| crystal | symmetry | system | functional | remark | enthalpy relative to the P42/mnm structure [meV/atom] |
|---|---|---|---|---|---|
| carbon diselenide | No. 60 | at 3 GPa | MACE-MPA-0 (machine-learned potential) | doubtful: it includes the strain energy of another functional's geometry | 2.52 |